When Ag2ZnAl (Cm) is calculated with r2SCAN, the plasma frequency is 7.56 eV, the rms Fermi velocity ⟨v_F²⟩^(1/2) is 12.4 ×10⁵ m/s, the ρ·λ is 11.1 ×10⁻¹⁶ Ω m², the ω_p,min is 7.36 eV, the plasma frequency along the direction where it is highest is 7.93 eV and the resistivity scaling figure of merit ρλ for the best axis is 10.3 ×10⁻¹⁶ Ω m². We ran r2SCAN on Y₃MgZn (Cmcm) and found that its plasma frequency is 1.68 eV, its rms Fermi velocity ⟨v_F²⟩^(1/2) is 1.74 ×10⁵ m/s, its ρ·λ is 32.8 ×10⁻¹⁶ Ω m², its ω_p,min is 1.58 eV, its plasma frequency along the direction where it is highest is 1.76 eV and its resistivity scaling figure of merit ρλ for the best axis is 29.2 ×10⁻¹⁶ Ω m². We ran r2SCAN on Sc₂HfAu₃ (Cmmm) and found that its plasma frequency is 5.11 eV, its rms Fermi velocity ⟨v_F²⟩^(1/2) is 5.02 ×10⁵ m/s, its ρ·λ is 9.93 ×10⁻¹⁶ Ω m², its ω_p,min is 4.90 eV, its plasma frequency along the direction where it is highest is 5.46 eV and its resistivity scaling figure of merit ρλ for the best axis is 8.96 ×10⁻¹⁶ Ω m². We ran r2SCAN on Ca₂Pt₇Al₁₂ (P-6) and found that its plasma frequency is 3.75 eV, its rms Fermi velocity ⟨v_F²⟩^(1/2) is 5.20 ×10⁵ m/s, its ρ·λ is 19.6 ×10⁻¹⁶ Ω m², its ω_p,min is 2.51 eV, its plasma frequency along the direction where it is highest is 5.44 eV and its resistivity scaling figure of merit ρλ for the best axis is 10.2 ×10⁻¹⁶ Ω m². We ran r2SCAN on Co₃Al (Cmcm) and found that its plasma frequency is 5.90 eV, its rms Fermi velocity ⟨v_F²⟩^(1/2) is 4.69 ×10⁵ m/s, its ρ·λ is 9.38 ×10⁻¹⁶ Ω m², its ω_p,min is 5.54 eV, its plasma frequency along the direction where it is highest is 6.08 eV and its resistivity scaling figure of merit ρλ for the best axis is 8.76 ×10⁻¹⁶ Ω m². When Sc₆O₅N (C2/m) is calculated with r2SCAN, the plasma frequency is 5.17 eV, the rms Fermi velocity ⟨v_F²⟩^(1/2) is 5.88 ×10⁵ m/s, the ρ·λ is 11.3 ×10⁻¹⁶ Ω m², the ω_p,min is 4.55 eV, the plasma frequency along the direction where it is highest is 5.62 eV and the resistivity scaling figure of merit ρλ for the best axis is 9.90 ×10⁻¹⁶ Ω m². We ran r2SCAN on SrMgNi₄ (F-43m) and found that its plasma frequency is 2.99 eV, its rms Fermi velocity ⟨v_F²⟩^(1/2) is 2.72 ×10⁵ m/s, its ρ·λ is 18.2 ×10⁻¹⁶ Ω m² and its current spin polarization is 22 %. We ran r2SCAN on CaFeIrC₂ (Cm) and found that its plasma frequency is 1.91 eV, its rms Fermi velocity ⟨v_F²⟩^(1/2) is 2.88 ×10⁵ m/s, its ρ·λ is 41.4 ×10⁻¹⁶ Ω m², its ω_p,min is 1.32 eV, its plasma frequency along the direction where it is highest is 2.15 eV and its resistivity scaling figure of merit ρλ for the best axis is 34.3 ×10⁻¹⁶ Ω m². When Hf₃MnIr₂ (P4/mmm) is calculated with r2SCAN, the plasma frequency is 5.09 eV, the rms Fermi velocity ⟨v_F²⟩^(1/2) is 6.58 ×10⁵ m/s, the ρ·λ is 12.7 ×10⁻¹⁶ Ω m², the ω_p,min is 3.27 eV, the plasma frequency along the direction where it is highest is 5.79 eV and the resistivity scaling figure of merit ρλ for the best axis is 10.0 ×10⁻¹⁶ Ω m². We ran r2SCAN on SrCa₂Al₆ (P6/mmm) and found that its plasma frequency is 5.11 eV, its rms Fermi velocity ⟨v_F²⟩^(1/2) is 7.30 ×10⁵ m/s, its ρ·λ is 14.4 ×10⁻¹⁶ Ω m², its ω_p,min is 4.17 eV, its plasma frequency along the direction where it is highest is 6.60 eV and its resistivity scaling figure of merit ρλ for the best axis is 9.19 ×10⁻¹⁶ Ω m². We ran r2SCAN on Pt6Zn5Ga (Immm) and found that its plasma frequency is 6.95 eV, its rms Fermi velocity ⟨v_F²⟩^(1/2) is 11.9 ×10⁵ m/s, its ρ·λ is 12.7 ×10⁻¹⁶ Ω m², its ω_p,min is 5.94 eV, its plasma frequency along the direction where it is highest is 8.43 eV and its resistivity scaling figure of merit ρλ for the best axis is 8.65 ×10⁻¹⁶ Ω m². We ran r2SCAN on Zr₃NiC (Cmcm) and found that its plasma frequency is 2.78 eV, its rms Fermi velocity ⟨v_F²⟩^(1/2) is 2.91 ×10⁵ m/s, its ρ·λ is 19.9 ×10⁻¹⁶ Ω m², its ω_p,min is 2.26 eV, its plasma frequency along the direction where it is highest is 3.31 eV and its resistivity scaling figure of merit ρλ for the best axis is 14.9 ×10⁻¹⁶ Ω m².